When WMoCl6 in F222 is calculated with r2SCAN+U+rVV10, the volume is 24.2 Å³ per atom.
We ran DFT (PBE) on Ta3Os5B2 in P4/mbm and found that its energy of formation is -0.41 eV per atom.
We ran r2SCAN meta-GGA on NaAg2TaO4 in P2/c and found that its bulk modulus is 77 GPa.
When Tb2ReOs3 in P63/mmc is calculated with DFT (PBE), the volume is 18.3 Å³ per atom.
When KMnHCl2 in P4/mmm is calculated with r2SCAN+rVV10, the volume is 19.8 Å³ per atom.
When RaIn2Po4 in I422 (temperature: 300) is calculated with r2SCAN meta-GGA, the lattice thermal conductivity in its best direction at 300 K by the Boltzmann equation in r2SCAN is 1.20 W/(m K), the mean lattice thermal conductivity with one isotope of each element at 300 K by the Boltzmann equation in r2SCAN is 0.73 W/(m K), the share of the heat-carrying phonons' scattering that is by four-phonon collisions at 300 K by the Boltzmann equation in r2SCAN is 13 %, the free path beyond which half of the heat is carried at 300 K by the Boltzmann equation in r2SCAN is 9.7 nm, the lattice thermal conductivity along a at 300 K by the Boltzmann equation in r2SCAN is 0.49 W/(m K) and the lattice thermal conductivity along b at 300 K by the Boltzmann equation in r2SCAN is 0.49 W/(m K).
When BaVCl3 in P21/m is calculated with r2SCAN+U+rVV10, the calculated band gap is 1.54 eV.
In experiments on La5Co19 (phase not stated), the saturation magnetisation is 0.625 T. We ran r2SCAN meta-GGA on La5Co19 in R-3m and found that its largest atomic moment is 1.87 μB, its magnetisation is 0.86 T, its size of the spin polarisation at Fermi level is 69 % and its lead of parallel spins over the best other order is 31 meV per magnetic atom.
We ran r2SCAN meta-GGA on MnSb2Se4 in C2/m and found that its energy of formation is -0.48 eV per atom.
We ran r2SCAN meta-GGA on PbW2O7 in I4/mmm and found that its density is 8.87 g/cm³, its energy above competing phases is 147 meV/atom, its cohesive energy is 5.89 eV/atom and its states at Fermi level is 0.05 per eV per atom.
When TiF4 (titanium(IV) fluoride) in I4/mmm is calculated with r2SCAN+rVV10, the bulk modulus is 63 GPa.
We ran r2SCAN meta-GGA on Ti(HF2)F2 in C2/m and found that its net moment is 0.17 μB per atom.
When K2Ni(CO3)2 in R-3m is calculated with r2SCAN meta-GGA, the density is 3.28 g/cm³, the energy above competing phases is 28 meV/atom and the cohesive energy is 5.17 eV/atom.
In the lab, PtBr2 (phase not stated) shows a formation enthalpy of -82 kJ/mol, or -0.283 eV/atom (298 K). When PtBr2 (platinous bromide) in R-3m is calculated with r2SCAN+rVV10, the energy of formation is -0.03 eV per atom.
We ran HSE06 hybrid DFT on LiNdS2 in R-3m (remark: 4f levels left out) and found that its calculated least direct gap is 3.39 eV.
We ran r2SCAN meta-GGA on CuNiGa4S8 in P1 and found that its volume is 20.3 Å³ per atom.
We ran DFT (PBE) on BaAl2S4 (barium aluminum sulfide) in Cccm and found that its volume is 26.2 Å³ per atom.
We ran r2SCAN meta-GGA on LiSnF3 in R3m and found that its volume is 13.4 Å³ per atom.
Measurements on LaTiO3 (perovskite) find a band gap of 0.2 eV (Mott insulator). When LaTiO3 (lanthanum titanium trioxide) in R-3c (u: 6.0, double counting: following, kelvin: 600) is calculated with PBEsol+DMFT at 600 K with U = 6 eV, paramagnetic, the paramagnet's gap by DMFT is 0.0 eV, the mass enhancement by DMFT is 3.4, the electronic heat capacity coefficient γ by DMFT, per formula unit is 25.4 mJ/(mol K²), the paramagnet's largest lasting local moment along one axis by DMFT is 0.7 μB and the largest instantaneous local moment along one axis by DMFT is 1.33 μB.
When Sm2Bi in I4/mmm is calculated with r2SCAN meta-GGA, the energy of formation is -0.82 eV per atom.
When YRh2GaB in Cmcm is calculated with r2SCAN meta-GGA, the net moment is 0.00 μB per atom.
We ran r2SCAN meta-GGA on CaCo2RuB2 in Cmmm and found that its energy of formation is -0.23 eV per atom.
We ran HSE06 hybrid DFT on LiAlF4 in C2/c and found that its calculated band gap is 9.80 eV.
We ran the learned potential PET-OMat (on structures that it relaxed and DFT didn't) on CaCu5-type LaCo5 in P6/mmm (ion: H, by: interstitial) and found that its migration barrier for interstitial H, by a learned potential is 0.34 eV and its migration barrier for interstitial H in all three directions, by a learned potential is 0.41 eV.